Compound & Case & Theory & Remark & Shortest bond from adsorbate Hf to surface Ti [Å] & Shortest bond from adsorbate I to surface Ti [Å] & Shortest bond from adsorbate Hf to surface Si [Å] & Largest change in Hf-I bond length on adsorption [Å] \\
\hline
HfI4 adsorbed on bare C54-TiSi2(001) & coverage 0.64 per nm², intact & r²SCAN+rVV10 & the thin slab distorts; the surface is metastable, as it has a lower form & 3.23 & 2.83 & 2.59 & 0.395 \\